Simulation summary

crystal, symmetry, case, method, remark, result
electron-impact ion-pair formation from gas-phase PtS2 giving PtS⁺ and S⁻, -, -, B2GP-PLYP-D3(BJ)//ωB97X-D3(BJ), not checked against measurements, thermochemical threshold energy at 0 K 10.71 eV
non-crystalline InGaZnO4 formed by cooling at 270 kelvin per picosecond, -, "O atom (neighbours Ga at 1.87 Å (which has 4 O), Zn at 1.95 Å (4 O), Zn at 1.95 Å (3 O), Zn at 2.22 Å (5 O); 3.2 Å from the defect) at an O vacancy (charge +1; the missing O was bonded to 1 In and 2 Zn; nearest metals Zn at 1.9 Å, Zn at 2.0 Å, In at 2.7 Å, Ga at 3.6 Å and Zn at 3.6 Å)", HSE06 on r²SCAN geometries, not checked against measurements; a learned potential made the glass; this form is never the stable one in HSE06, isotropic ¹⁷O hyperfine coupling -34.6 MHz; principal ¹⁷O hyperfine value (smallest in size) -29.9 MHz; principal ¹⁷O hyperfine value (middle in size) -30.1 MHz; principal ¹⁷O hyperfine value (largest in size) -43.7 MHz
clean (001) face of ZrO2 in the monoclinic phase, -, surface O atom (bonded to 3 Zr; 1.7 Å below the surface's top heavy atom; one of 4 alike), HSE06 ΔSCF on r²SCAN+rVV10 geometries, "its lab check passed, but had no case like this; the surface is metastable, as it has a lower form", "core-level O 1s binding energy (from the vacuum level, calibrated to one measured line) 535.98 eV; core-level O 1s binding-energy shift (relative to the substrate's own line) 0.30 eV"
the gas-phase dissociation (CF3)2C=CH2 → (CF3)2CCH + H, -, parent molecule: hexafluoroisobutene, PBE0-D3(BJ)//ωB97X-D3(BJ), not checked against measurements, bond dissociation energy at 0 K 4.71 eV
amorphous In-Ga-Zn oxide (In:Ga:Zn = 2:1:1), -, "H atom (of a hydroxyl; nearest O at 1.006 and 1.60 Å; its O has Zn at 1.97 Å (which has 4 O), Zn at 2.02 Å (4 O), In at 2.24 Å (6 O)) at interstitial H (charge +1; as a hydroxyl; nearest metals Zn at 2.2 Å, Ga at 2.4 Å, Zn at 2.4 Å, In at 2.6 Å and In at 2.8 Å)", r2SCAN, "such values missed their lab check, which had only other elements; a learned potential made the glass", quadrupole coupling C_Q of ²H 0.173 MHz; field-gradient asymmetry η 0.07
"Al/Ta co-substituted Pca2₁ HfO2 (Al on 12.5% of cation sites, Ta on 12.5% of cation sites)", -, "stress-free, one Hf24Al4Ta4O64 SQS, monodomain, 1 = long axis, 3 = polarization direction with fluorite as the nonpolar reference", LDA, not checked against measurements, piezoelectric constant e33 -1.52 C/m²; piezoelectric constant e31 -2.34 C/m²; piezoelectric constant e32 -1.52 C/m²; piezoelectric constant e15 -0.32 C/m²; piezoelectric constant e24 0.89 C/m²
exit-channel complex of the gas-phase NbI5 + Al(CH3)3 → Nb(CH3)I4 + Al(CH3)2I ligand exchange, -, singlet state, ωB97X-D3(BJ), -, entropy at 298 K and 1 bar relative to the separated reactants -183.9 J/(mol K); I-Al distance (additional bond between the two reactants) 2.64 Å; I-Al Mayer bond order (additional bond between the two reactants) 0.59; total Hirshfeld charge on the first reactant's atoms 0.15 e
niobium, "Im-3m, #229", "under (123)[11-1] shear, all other stress components relaxed", r2SCAN, the structure may change to another form before the highest stress, strain normal to the plane (at 1.92% shear strain) 0.1 %; strain normal to the plane (at 2.4% shear strain) 0.0 %; strain normal to the plane (at 3.5% shear strain) 0.3 %; strain normal to the plane (at 7% shear strain) 1.7 %; strain normal to the plane (at 10.5% shear strain) 3.1 %; strain normal to the plane (at 14% shear strain) 3.9 %
pristine (0001) facet of β-phase Si3N4, -, "C atom (bonded to 3 H and C) of intact adsorbed EtSH, areal coverage of 0.67 per square nanometer", PBEsol ΔSCF on r²SCAN+rVV10 geometries, "not checked against measurements; the surface is metastable, as it has a lower form; at best metastable, as a reacted form is lower", core-level C 1s binding-energy shift (relative to C bonded to 3 H and C in gaseous EtSH) -0.02 eV
the gas-phase protolysis Ir(CH2CHCH2)(CO)3 + N2H4 → Ir(NH2NH)(CO)3 + CH3CHCH2, -, -, transition-state theory with Eckart tunneling on ωB97M-V//ωB97X-D3(BJ), this method missed its lab check on rates, "log10 of the reaction probability per collision (100 °C, high-pressure limit) -15.4; log10 of the reaction probability per collision (200 °C, high-pressure limit) -13.4; log10 of the reaction probability per collision (300 °C, high-pressure limit) -12.1; log10 of the reaction probability per collision (400 °C, high-pressure limit) -11.1"
"Cu_2/H:Si(100)-(2×1), each dimer atom singly H-capped", -, unreacted on the surface, HSE06+D3(BJ)//r²SCAN+rVV10, the same calculation in r2SCAN+rVV10 missed its lab check; an atom lies within the surface, energy of the heaped or upright form less the flat-lying form 0.26 eV
NbBr4 adsorbed on the Si-terminated NbSi2(10-12) surface, -, -, detailed balance with unit sticking on RPBE//rev-vdW-DF2, the same calculation in rev-vdW-DF2 missed its lab check on binding energies, log10 of the desorption rate constant in s⁻¹ (200 °C) 2.0; log10 of the desorption rate constant in s⁻¹ (300 °C) 4.9; log10 of the desorption rate constant in s⁻¹ (400 °C) 6.8